DFT results

## an α-In2Se3-type monolayer of GaInSSe2 (Se-Ga-S-In-Se from the bottom), the polar form is the one with its fourfold metal below, uniform polarization reversal at fixed lattice, starting with the fourfold metal below and sixfold above, s is the path length over all atoms
r2SCAN+rVV10 results
remark: not checked against measurements
z$_{X}$,mid − (z$_{M1}$ + z$_{M2}$)/2 at s = 2.22 Å: -0.07 Å
z$_{X}$,mid − (z$_{M1}$ + z$_{M2}$)/2 at s = 2.56 Å: -0.17 Å
z$_{X}$,mid − (z$_{M1}$ + z$_{M2}$)/2 at s = 2.89 Å: -0.27 Å
z$_{X}$,mid − (z$_{M1}$ + z$_{M2}$)/2 at s = 3.23 Å: -0.35 Å
z$_{X}$,mid − (z$_{M1}$ + z$_{M2}$)/2 at s = 3.56 Å: -0.41 Å
z$_{X}$,mid − (z$_{M1}$ + z$_{M2}$)/2 at s = 3.89 Å: -0.44 Å